Q: What does r²SCAN give for CuSiAsS (space group R3m)?
A: The mean electron mass is 0.25 m_e.

Task: estimate the LDA result for RbKS (space group F-43m).
Answer: mean electron mass 0.33 m_e

Task: estimate the r²SCAN result for LuZnPO (space group R-3m).
Answer: mean electron mass 0.34 m_e

Q: What does AM05 give for CaAgAsO4 (space group I-4)?
A: The mean electron mass is 0.51 m_e.

Task: estimate the WC result for KInCl3 (space group R3).
Answer: mean electron mass 0.58 m_e

Q: What does WC give for Cd4ZnTe5 (space group R3m)?
A: The mean electron mass is 0.07 m_e.

Task: estimate the GGA-PBEsol result for SrCa2Te3 (space group P-3m1).
Answer: mean electron mass 0.33 m_e

Task: estimate the r²SCAN result for MgZnGeO4 (space group Imma).
Answer: mean electron mass 0.29 m_e

Q: What does r²SCAN give for Sr2CaSSe2 (space group C2/c) (remark: doubtful)?
A: The mean electron mass is 0.41 m_e.

Task: estimate the AM05 result for AuAlTe2 (space group I-42d) (remark: doubtful: the gap is so narrow that the bands may be inverted).
Answer: mean electron mass 0.04 m_e

Task: estimate the r2SCAN+D3(BJ)-ATM result for SrZrBi2O8 (space group C2/m).
Answer: mean electron mass 0.27 m_e

Task: estimate the GGA-PBEsol result for BeMg3TeS3 (space group R3m).
Answer: mean electron mass 0.33 m_e

Task: estimate the r2SCAN+D3(BJ)-ATM+SOC result for ScAlCl6 (space group C2) (remark: doubtful).
Answer: mean electron mass 3.04 m_e

Q: What does TASK give for MgAgCl3 (space group P-31m)?
A: The mean electron mass is 0.72 m_e.

Task: estimate the TM result for Sr3Hf2PbO9 (space group P-3m1).
Answer: mean electron mass 0.47 m_e

Task: estimate the GGA-PBEsol result for Hf2ZrPtS8 (space group C2/m) (remark: doubtful: the gap is so narrow that the bands may be inverted).
Answer: mean electron mass 0.41 m_e